DFT results

When Sr2PtZnN (P4/mmm) is calculated with WC, the volume is 21.4 A^3/atom. We ran PET-OMat-S (machine-learned potential) on Ba2SbAs3Bi2 (P1) and found that its formation energy from the elements is -0.47 eV/atom. When ZnLaNi2As2 (P-3m1) is calculated with GGA-PBEsol, the lowest ω<sub>opt</sub>(Γ) (< 0 if imaginary) is 94.63 cm^-1, the ρ<sub>ph</sub>(300 K) in the ab plane is 55.19 μΩ-cm, the phonon-limited resistivity along the c axis at 300 K is 65.61 μΩ-cm, the electron-phonon coupling strength λ is 0.599 and the electronic mean free path at T = 300 K is 3.471 nm. We ran AM05 on CsH (P6<sub>3</sub>/mmc) and found that its low-frequency dielectric constant is 8.6. We ran DFT-LDA on V2Ni (C2/m) and found that its density of states within about 0.4 eV of the Fermi energy is 1.053 states/eV per atom. When ordered HfS0.5Se0.5Te (P3m1) is calculated with optB88-vdW, the volume is 27.9 A^3/atom. We ran GGA-PBEsol on MgSrCu<sub>2</sub> (P6<sub>3</sub>/mmc) and found that its density of states within about 0.2 eV of the Fermi energy is 0.462 states/eV per atom, its modulus of rigidity (Hill average) is 17.97 GPa, its Young's modulus (Voigt–Reuss–Hill average) is 47.23 GPa, its stiffness matrix element C11 is 84.02 GPa, its stiffness matrix element C12 is 52.87 GPa and its stiffness matrix element C13 is 17.12 GPa. When PdTeO<sub>3</sub> (P2<sub>1</sub>/m) ((001)-plane biaxial strain: +1%) is calculated with r²SCAN+rVV10, the volume is 15.3 A^3/atom.